First-principles data

We ran r²SCAN+rVV10 on KAuSe5 [Ibam] and found that its closest Se–Se contact distance is 2.36 Å, its minimum Au–Se interatomic distance is 2.43 Å and its minimum K–Se interatomic distance is 3.29 Å.